Calculated properties

ordered Zn₀.₇₅Hg₀.₂₅S₀.₇₅Te₀.₁₂₅Se₀.₁₂₅ (Imm2, No. 44); r2SCAN; effective mass of electrons 0.13 m0